Within r²SCAN+D3(BJ)-ATM, magnesium orthotitanate (P-3m1, No. 164) (+4.5% shear, axes [1-100] and [0001]) is found to have an ε(0) of 9.5. As measured, unstrained Mg2TiO4 (Fd-3m) has a static permittivity of 14.4 (ceramic, microwave frequency). Ge2N2O (Cmc2_1, No. 36) (-0.8% (001) biaxial strain) was studied in HSE06 hybrid DFT, where its calculated Eg (direct) equals 4.719 eV. NiPt5Cu4Ga2 (C2/m, No. 12) (at a pressure of 4 GPa) was studied in GGA-PBEsol (remark: without LO-TO splitting), where its ω_max(Γ) equals 253 cm^-1. Within r2SCAN meta-GGA, FeRh5 (P2/m, No. 10) is found to have an atomic volume of 13.6 Å³/atom.